{"formula": "4H-SiC", "case": "B–Ga complex (B(C)–Ga(Si)), ground-state structure at each charge state q", "xc": "HSE", "remark": "the pair may not be bound; not checked against measurements", "change in formation energy at a hydrostatic volume change of -1.5% (charge -2, Fermi level at the valence band top) [meV]": 214, "change in formation energy at a hydrostatic volume change of +1.5% (charge -2, Fermi level at the valence band top) [meV]": -212, "change in formation energy at -2% biaxial strain in the (001) plane (charge -2, Fermi level at the valence band top) [meV]": 350, "change in formation energy at +2% biaxial strain in the (001) plane (charge -2, Fermi level at the valence band top) [meV]": -695, "change in formation energy at -1% strain under uniaxial stress along [100] in the most favourable orientation (charge -2, Fermi level at the valence band top) [meV]": -38, "change in formation energy at +1% strain under uniaxial stress along [100] in the most favourable orientation (charge -2, Fermi level at the valence band top) [meV]": -180}
{"formula": "the reaction Al(CH3)* → Al* + CH3* on Al/Ru-terminated RuAl(110)", "xc": "harmonic transition-state theory on r2SCAN+rVV10//rev-vdW-DF2", "remark": "the same calculation in rev-vdW-DF2 missed its lab check on barriers; the slab's lower magnetic state isn't used", "log10 of the forward rate constant in s⁻¹ (200 °C)": 1.7, "log10 of the forward rate constant in s⁻¹ (300 °C)": 3.4, "log10 of the forward rate constant in s⁻¹ (400 °C)": 4.7, "log10 of the backward rate constant in s⁻¹ (300 °C, per site at unit coverages)": 7.3}
{"formula": "HfSiO4", "sg": "I41/amd, #141", "case": "P–Y complex (P(Si)–Y(Hf)), charge -1, spin 1/2, about C1 symmetry, nucleus: O with 1 P at 1.68 Å and 2 Hf at 2.08 to 2.19 Å, 1.68 Å from the atom with the most spin", "xc": "r2SCAN on HSE06 geometries", "remark": "this charge is never the stable one; in a test radical the isotropic part was over 25% off the all-electron value", "isotropic ¹⁷O hyperfine coupling a [MHz]": -147, "axial ¹⁷O hyperfine coupling b (A∥ = a + 2b) [MHz]": -26.7}
{"formula": "β-Si3N4(0001) (6.0 NH2/nm², 6.0 NH/nm²)", "case": "O atom (in Cl2OV; bonded to V) of the adsorbed product of the step N-H* + VOCl3 → N-VOCl2* + HCl, coverage = 0.67/nm2", "xc": "r2SCAN ΔSCF on r2SCAN+rVV10 geometries", "remark": "not checked against measurements; the product may have lower forms", "initial-state part of the O 1s shift (relative to O bonded to V in gaseous VOCl3) [eV]": -1.94}
{"formula": "TiSi", "sg": "Pnma, #62", "case": "interstitial Rh atom (Rh(i))", "xc": "r²SCAN", "remark": "not checked against measurements", "solution energy (against bulk Rh) [eV]": 2.60}
{"formula": "free-standing puckered GeSe ML with S at one Se site", "xc": "r2SCAN+rVV10", "remark": "a lower bound, as the guest's own compounds aren't counted; not checked against measurements", "formation energy when neutral (Ge-rich, with S from α-S) [eV]": -0.30, "formation energy when neutral (Se-rich, with S from α-S) [eV]": -0.13}
{"formula": "reaction SiBrCl3* → SiCl3* + Br* on Si-terminated ZrSi2(021) (axes c < a < b)", "xc": "RPBE//rev-vdW-DF2", "remark": "DFT didn't follow the whole path; the reactant is unbound in this method, so this means little", "activation barrier from the adsorbed reactant [eV]": 0.62}
{"formula": "ZrC", "sg": "Fm-3m, #225", "case": "V_C–F complex, C vacancy creation plus F insertion beside 6 Zr, chemical potentials set by F2 gas and pure carbon", "xc": "RPBE on rescaled r2SCAN geometries", "remark": "not checked against measurements", "solution energy (without zero-point energy) [eV]": -3.31, "solution energy (with zero-point energy from r2SCAN) [eV]": -3.29}
{"formula": "monoclinic HfO2", "case": "Rh substituting for Hf (Rh(Hf)), charge 0, spin 1/2, about C1 symmetry, nucleus: Hf with 7 O at 2.04 to 2.25 Å, 3.85 Å from the atom with the most spin", "xc": "r2SCAN on HSE06 geometries", "remark": "hardly checked against measurements for such a metal; the isotropic part lacks core polarization", "isotropic ¹⁷⁷Hf hyperfine coupling a [MHz]": 4.34, "axial ¹⁷⁷Hf hyperfine coupling b (A∥ = a + 2b) [MHz]": 1.13}
{"formula": "shorted capacitor of polar (Pca21) Hf0.5Zr0.5O2 (001) on Ti-ended TiN(111) and under Ir(111)", "case": "8 cation planes thick, ordered alloy, rock-salt TiN and fcc Ir strained to fit the film, abrupt single-domain model, polarization counted from cubic fluorite, polarized toward the top interface, planes counted from the interface that the polarization points away from", "xc": "r2SCAN+rVV10", "remark": "not checked against measurements; the top electrode is strained by up to 6.9%", "density of states at the Fermi level in cation plane 7 [per eV per cation]": 0.0051, "density of states at the Fermi level in cation plane 8 [per eV per cation]": 0.078}
{"formula": "Mo3Al", "sg": "Pm-3n, #223", "case": "vacancy-mediated migration of Pd, on the Mo sublattice, in a pair with one Mo vacancy", "xc": "r²SCAN", "remark": "not checked against measurements; an upper bound; activation energies built on it missed their lab check", "migration barrier (along [010]) [eV]": 3.46, "upper bound on the migration barrier (in all three dimensions) [eV]": 3.85, "top of the highest hop in which the guest moves (above the lowest guest-vacancy pair) [eV]": 2.53}
{"formula": "metal-ferroelectric-metal stack of (001)-oriented Pca2_1 Hf0.5Zr0.5O2 and Si-terminated WSi2(001) at zero bias", "case": "8 cation planes thick, ordered alloy, tetragonal WSi2 strained to fit the film, abrupt single-domain model, polarization counted from cubic fluorite", "xc": "PBEsol with a finer k-mesh on r2SCAN+rVV10 geometries", "remark": "the same calculation in HSE06 missed its lab check", "electron barrier (interface that the polarization points toward) [eV]": 1.96}